First-principles data

TiWCo4 (No. 216) / r2SCAN (remark: doubtful: it includes the strain energy of another functional's geometry) / heat of formation -0.01 eV/atom
Fe3Si (No. 223) / PET-OMat-S (machine-learned potential) / heat of formation -0.28 eV/atom; vs measured: Fe3Si (Fm-3m): formation enthalpy -93.8 kJ/mol (298 K)
B4P2AsSb (Cm) / LDA / heat of formation -0.06 eV/atom
TiMo (No. 221) / LAK (remark: doubtful: it includes the strain energy of another functional's geometry) / heat of formation 0.06 eV/atom